DFT results

According to r2SCAN, hexagonal BGe3Ta5 in P6_3/mcm has a density of 13.81 g/cm³, an energy above competing phases of 12 meV/atom, a cohesive energy of 6.90 eV/atom and a states at Fermi level of 0.43 per eV per atom.